single Au atom adsorbed on Ti(0001) at a biaxial strain of −1.5% | RPBE (remark: not checked against measurements) | adatom migration barrier for hopping in the most favorable direction: 0.084 eV
single W adatom on the Mo(110) surface alloy with 25 at.% Mn in the outermost layer | r²SCAN+rVV10 (remark: not checked against measurements; the added element's arrangement is assumed) | adatom migration barrier for hopping in the most favorable direction: 0.596 eV | activation barrier for atomic exchange between the adatom and the surface layer: 2.157 eV
a single W adatom on Cu(111) with Ni in a quarter of its top layer | RPBE (remark: not checked against measurements; the added element's arrangement is assumed) | adatom migration barrier for hopping in the most favorable direction: 0.706 eV | activation barrier for atomic exchange between the adatom and the surface layer: 0.770 eV
single Mg atom adsorbed on the distorted bare (100) surface of cubic TaN | RPBE (remark: the same calculation in r2SCAN+rVV10 missed its lab check on barriers; a soft, vacancy-free slab, unlike the real crystal) | adatom migration barrier for hopping in the most favorable direction: 0.281 eV | second-lowest directional hopping barrier for surface diffusion: 0.349 eV
a single Au adatom on Rh(100) | PBEsol (remark: the same calculation in r2SCAN+rVV10 missed its lab check on barriers) | adatom migration barrier for hopping in the most favorable direction: 0.646 eV
nickel adatom on niobium (100) | r²SCAN+rVV10 (remark: this method missed its lab check on barriers; the program warned about an electronic state) | adatom migration barrier for hopping in the most favorable direction: 0.963 eV
a single F adatom on Pt(100) | RPBE (remark: the same calculation in r2SCAN+rVV10 missed its lab check on barriers) | adatom migration barrier for hopping in the most favorable direction: 0.096 eV
nickel adatom on osmium (0001) | r²SCAN+rVV10 (remark: this method missed its lab check on barriers) | adatom migration barrier for hopping in the most favorable direction: 0.374 eV
a single Cr adatom on W(110) | r²SCAN+rVV10 (remark: this method missed its lab check on barriers; functionals disagree on its spin) | adatom migration barrier for hopping in the most favorable direction: 0.397 eV
vanadium adatom on iridium (100) | PBEsol (remark: the same calculation in r2SCAN+rVV10 missed its lab check on barriers) | adatom migration barrier for hopping in the most favorable direction: 1.088 eV | activation barrier for atomic exchange between the adatom and the surface layer: 1.356 eV